Computed values

With optB88-vdW//rev-vdW-DF2, we obtain for adsorbed CO on the Al/Ru-terminated (110) surface of RuAl (1.01 nm² cell) (remark: not checked against measurements) an E$_{ads}$ per adsorbate at 11.8 nm⁻² (average, negative = bound) of -1.71 eV and an E$_{ads}$ per adsorbate at 12.8 nm⁻² (average, negative = bound) of -1.56 eV.

With r2SCAN on HSE06 geometries, we obtain for Re on the Si site (Re$_{Si}$) in 4H-CSi (space group P6$_3$mc, no. 186) (4H polytype, charge 0, spin 1/2, on the hexagonal site of Si, about Cs symmetry, nucleus: C with 3 Si at 1.88 Å and 1 Re at 2.00 Å, 2.0 Å from the atom with the most spin, mean of 3 alike) (remark: a mean over unlike nuclei or directions) a net unpaired spin inside the atomic Voronoi polyhedron of 0.022 electrons.

Calculations on the reactant adduct of the vapor-phase abstraction step SiCl(CH$_3$)$_3$ + O → SiCl(CH$_2$)(CH$_3$)$_2$ + OH (triplet) with r2SCAN-D4//ωB97X-D3(BJ) (remark: not checked against measurements) yield an enthalpy relative to the separated reactants at 298 K of -11.7 kJ mol⁻¹.

With HSE06//r2SCAN+rVV10, we obtain for the clean (2×2) adatom-reconstructed Si(111) surface, with rest atoms, after uptake of 15.6 Cl atoms/nm² (1.53 nm² cell) (remark: a rebuilt layer, which a real surface needn't reach; r2SCAN+rVV10 missed its lab check on level shifts) a ΔV$_{vac}$ relative to the unmodified surface, referenced to the bulk-like potential in the slab interior of 1.18 eV.

With optB88-vdW//rev-vdW-DF2, we obtain for the reaction Al(C2H5)3* → Al(C2H5)2* + C2H5* on Al/Sc-terminated Al3Sc(111) precovered with 6.9 Cl per nm² (1.16 nm² cell) (remark: the same calculation in rev-vdW-DF2 missed its lab check on clean surfaces' barriers; the layer rearranges into a higher form than its reference, and a lower one may exist; any barrier to entering the layer is left out) a transition-state energy referenced to the vapor-phase reactant of -0.53 eV.

Calculations on the band of the Al-O stretch of O bonded to Al and Mo (mixed with the antisymmetric Al-O stretch of O bonded to three Al; one mode per cell) at the reacting site after the step MoO2Cl2 → MoOCl2* + O* on bare Al(111) (1.1 nm² cell) with GGA-PBEsol (remark: such values missed their lab check in r2SCAN+rVV10; the product may have lower forms) yield a harmonic frequency of 610 cm^-1.

With r2SCAN+rVV10, we obtain for the reaction C(CH3)3* → H* + CH2C(CH3)2(g) (β-hydride elimination; the group's β H atom goes to a surface As atom that is two bonds from its site) at the two atoms of one dimer (As-C(CH3)3 and bare As) on otherwise clean GaAs(001)-c(4×4)β (the dimer is the middle one of its block, 1.28 nm² cell) (remark: not checked against measurements; other bonds change too) an overall reaction energy, products separated of 1.22 eV, a ΔE(ads. products), pre-desorption reaction energy of 0.86 eV and a product desorption energy of 0.36 eV.

With optB86b-vdW on r2SCAN geometries, we obtain for a Ga interstitial (Ga$_{i}$) in B$_2$Zr (space group P6/mmm, no. 191) (remark: not checked against measurements; may not be converged with the cell's size; it pushes an atom of B off its site) a solution energy of Ga relative to bulk Ga of 7.82 eV.

Calculations on the monoanion [Ta(H$_3$SiO$_4$)$_2$(OH)$_4$]⁻ in water solution (octahedral, singlet, ligand bound by 2 O, protonated at O ×6; ligand, in any protonation state: silicate) with ωB97M-V/SMD//B3LYP-D4 with no outer waters yield an E$_{HOMO}$ of -10.620 eV, an energy of the lowest unoccupied molecular orbital (which may be diffuse) of 0.576 eV, a solvation free energy (continuum model) of -319.9 kJ mol⁻¹ and an electric dipole moment with respect to the center of mass of 8.33 D.

Calculations on an ordered monolayer of the alcohol C18H38O (R-OH → RO* + ½ H2, R = octadecyl) on bare (110)-oriented NiAl surface (4.33 molecules per nm², 1 per cell) with optB88-vdW on rev-vdW-DF2 geometries (remark: this kind of calculation missed its lab check; such changes were mostly too negative; noisy by about 0.05 eV) yield a ΔWF upon coating of -1.90 eV.

With transition-state theory with Eckart tunneling on r2SCAN-D4//ωB97X-D3(BJ), we obtain for the gas-phase exchange Mo(CH2CHCH2)Cp(CO)2 + BCl$_3$ = MoCpCl(CO)2 + BCl$_2$CH$_2$CHCH$_2$ (remark: not checked against measurements) a log₁₀ of the second-order rate constant (cm³ molecule⁻¹ s⁻¹) in the infinite-pressure limit at 100 °C of -24.4, a log₁₀ of the second-order rate constant (cm³ molecule⁻¹ s⁻¹) in the infinite-pressure limit at 200 °C of -22.5, a log₁₀ of the second-order rate constant (cm³ molecule⁻¹ s⁻¹) in the infinite-pressure limit at 300 °C of -21.3 and a log₁₀ of the second-order rate constant (cm³ molecule⁻¹ s⁻¹) in the infinite-pressure limit at 400 °C of -20.4.

Calculations on the recoil ejection of AlF from the surface of reconstructed amorphous Al$_2$O$_3$ with F (kick along the outward normal to the group AlF as a whole, which has 3 Al-O bonds to the surface and whose Al lies 1.40 Å below the highest atom, 1.11 nm² cell at 0 K) with r2SCAN molecular dynamics (remark: not checked against measurements; a learned potential made the glass) yield an estimated final outward KE of escaped AlF following a recoil of 18.28 eV of 2.05 eV and an estimated final outward KE of escaped AlF following a recoil of 19.33 eV of 3.65 eV.